Task: estimate the mBEEF result for ScNbO4 (space group C2/m) (remark: doubtful).
Answer: hole effective mass (harmonic mean over directions) 6.351 m_0

Q: What does r²SCAN give for RbLi5O6 (space group Imm2)?
A: The hole effective mass (harmonic mean over directions) is 2.911 m_0.

Q: What does r²SCAN give for CaPbTeBr2 (space group #10)?
A: The hole effective mass (harmonic mean over directions) is 1.132 m_0.

Q: What does WC give for LiTiRhSn (space group F-43m) (remark: doubtful)?
A: The hole effective mass (harmonic mean over directions) is 1.049 m_0.

Task: estimate the r²SCAN result for CsTlZrF6 (space group P312) (remark: doubtful).
Answer: hole effective mass (harmonic mean over directions) 6.035 m_0

Q: What does MS0 give for KCu3SSe (space group P3m1)?
A: The hole effective mass (harmonic mean over directions) is 0.593 m_0.

Q: What does HSE give for NaHgSbSe4 (space group #82) (remark: doubtful)?
A: The hole effective mass (harmonic mean over directions) is 1.346 m_0.

Q: What does r²SCAN give for Ba3In4O9 (space group #146) (remark: doubtful)?
A: The hole effective mass (harmonic mean over directions) is 1.655 m_0.

Task: estimate the r²SCAN result for CsGaF4 (space group P4/mmm).
Answer: hole effective mass (harmonic mean over directions) 2.217 m_0

Q: What does AK13 give for As4SOSe4 (space group #8)?
A: The hole effective mass (harmonic mean over directions) is 1.037 m_0.

Q: What does r²SCAN give for LiCd2InTe4 (space group I-42m)?
A: The hole effective mass (harmonic mean over directions) is 0.310 m_0.

Task: estimate the GGA-PBEsol result for Ga2SeSTe (space group #9).
Answer: hole effective mass (harmonic mean over directions) 0.431 m_0, highest Gamma-point phonon wavenumber of the calculated cell 351.5 cm⁻¹ and ΔE_mix vs. I41md Ga2Se2Te and I41md Ga2S2Te -0.272 meV atom⁻¹

Task: estimate the SG4 result for SrCaNBr (space group #164).
Answer: hole effective mass (harmonic mean over directions) 3.799 m_0, Hill shear modulus 32.85 GPa, modulus of elasticity (Hill average) 81.91 GPa, stiffness matrix element C11 104.4 GPa and stiffness matrix element C12 34.72 GPa

Task: estimate the r²SCAN result for HgGaAlTe3Se (space group #1).
Answer: hole effective mass (harmonic mean over directions) 0.284 m_0 and highest Gamma-point phonon wavenumber of the calculated cell 338.5 cm⁻¹

Q: What does N12 give for KNa2AuS2 (space group #58)?
A: The hole effective mass (harmonic mean over directions) is 2.333 m_0, the Hill shear modulus is 8.38 GPa, the modulus of elasticity (Hill average) is 22.00 GPa, the Poisson's ratio (Hill) is 0.313 and the aggregate compressional wave velocity V_P is 2.990 km s⁻¹.

Task: estimate the HSE result for Ba2CN2BrCl (space group Cm) (remark: doubtful).
Answer: hole effective mass (harmonic mean over directions) 6.955 m_0

Q: What does vdW-DF-cx give for Pb2Zn3Se3Te2 (space group #160)?
A: The hole effective mass (harmonic mean over directions) is 0.351 m_0.

Q: What does SCAN+rVV10 give for CsNaCdSe2 (space group #119)?
A: The hole effective mass (harmonic mean over directions) is 0.596 m_0.

Task: estimate the LAK result for InAl4N5 (space group #166).
Answer: hole effective mass (harmonic mean over directions) 0.831 m_0

Task: estimate the GGA-PBEsol result for Au2TeS3 (space group #9) (remark: doubtful).
Answer: hole effective mass (harmonic mean over directions) 0.641 m_0

Task: estimate the EV93 result for PbCd3SeTe3 (space group #25) (remark: doubtful).
Answer: hole effective mass (harmonic mean over directions) 1.676 m_0

Task: estimate the GGA-PBEsol result for SrPbWO6 (space group P312).
Answer: hole effective mass (harmonic mean over directions) 4.500 m_0, Hill shear modulus 31.05 GPa, modulus of elasticity (Hill average) 82.81 GPa, stiffness matrix element C11 178.3 GPa and stiffness matrix element C12 109.9 GPa

Task: estimate the r²SCAN result for Ca2In4S7O (space group #160) (remark: doubtful).
Answer: hole effective mass (harmonic mean over directions) 0.904 m_0

Task: estimate the r²SCAN result for AgCuZnSiS4 (space group #82).
Answer: hole effective mass (harmonic mean over directions) 0.592 m_0

Task: estimate the rev-vdW-DF2 result for sodium lanthanum titanate (space group #146).
Answer: hole effective mass (harmonic mean over directions) 2.610 m_0

Q: What does r²SCAN-L give for Ba2AgN (space group #160)?
A: The hole effective mass (harmonic mean over directions) is 0.821 m_0.

Task: estimate the mTASK result for aluminium monoxycarbide (space group #122).
Answer: hole effective mass (harmonic mean over directions) 1.268 m_0

Task: estimate the r²SCAN+D3(BJ)-ATM result for SrNbF7 (space group P21/m).
Answer: hole effective mass (harmonic mean over directions) 4.063 m_0 and highest Gamma-point phonon wavenumber of the calculated cell 648.6 cm⁻¹

Task: estimate the r²SCAN result for MgCd4ZnSe6 (space group #156).
Answer: hole effective mass (harmonic mean over directions) 0.341 m_0

Q: What does MVS give for Be2CuAlS4 (space group #121) (remark: doubtful)?
A: The hole effective mass (harmonic mean over directions) is 1.337 m_0.

Q: What does optB88-vdW give for HfSeH2 (space group #166)?
A: The hole effective mass (harmonic mean over directions) is 0.598 m_0, the Hill shear modulus is 28.75 GPa, the modulus of elasticity (Hill average) is 73.96 GPa, the stiffness matrix element C11 is 191.0 GPa and the stiffness matrix element C12 is 72.57 GPa.

Task: estimate the mBEEF result for Cs2BaCl2Br2 (space group #139) (remark: doubtful).
Answer: hole effective mass (harmonic mean over directions) 4.179 m_0